First-principles data

crystal	space group	case	experiment	theory	remark	result
trigonal lithium niobate	-	(11-20) biaxial strain, ε = -0.5%	unstrained LiNbO3 (R3c): smallest direct gap = 3.9 eV (single crystal, 298 K, direct transition)	DFT (PBEsol)	-	calculated smallest direct gap 3.522 eV
TaZr2CN2	Imm2	-	-	DFT (PBEsol)	-	bulk modulus 283 GPa
YNi2SiP	I4mm	-	-	MACE-MPA-0 (machine-learned potential)	-	lowest optical phonon at the zone centre (negative if imaginary) 126.5 cm⁻¹
TaGeSb	P4/nmm	-	-	r2SCAN+rVV10	-	volume 19.0 Å³/atom
Sr2HfS4	I4/mmm	-	-	DFT (PBEsol)	-	transverse speed of sound in a polycrystal 2.652 km/s; elastic Debye temperature 300.9 K
ordered Mg0.5Cd0.5SiS3	R3, no. 146	-	-	mBEEF	-	mean electron mass 0.57 m_e
Ga3Al2BAs6	P3m1, no. 156	(0001) biaxial strain, ε = +0.8%	-	hybrid DFT (HSE06)	-	lattice constant a 3.952 Å; lattice constant c 19.22 Å; density 4.621 g/cm³; mean distance to the nearest neighbour 2.367 Å; shortest distance from As to its first shell of neighbours 2.061 Å; longest distance from As to its first shell of neighbours 2.467 Å
CsRb2InBr3Cl	Pm, no. 6	(001) biaxial strain, ε = +0.8%	-	DFT (PBEsol)	without LO-TO splitting	top optical phonon 133 cm-1